Formula & Space group & Case & Functional & Remark & Result \\
\hline
monoclinic HfO$_2$ & #14 & vacancy on the oxygen sublattice, on the O site with 4 Hf neighbours at a mean 2.20 Å, net spin 1 μB at charge +1 and 0 μB at charge 0, in a metastable form at charge +1 & DD-r2SCAN & the host also self-traps holes; such values missed their lab check & vertical emission energy for recombination of a valence band hole with the defect in charge state 0 3.16 eV; vertical photoionization energy for hole emission from charge state +1 5.21 eV \\
diamond cubic Si & Fd-3m & Au on Si's site next to Sb on Si's site, net spin 2 μB at charge 0 and 1 μB at charge -1 & DD-r2SCAN & the spin is unsure; such values missed their lab check & vertical emission energy for radiative capture of an electron by the defect in charge state 0 0.23 eV; vertical electron photoionization energy of the defect in charge state -1 0.54 eV; vertical emission energy for recombination of a valence band hole with the defect in charge state -1 0.61 eV; vertical photoionization energy for hole emission from charge state 0 0.92 eV \\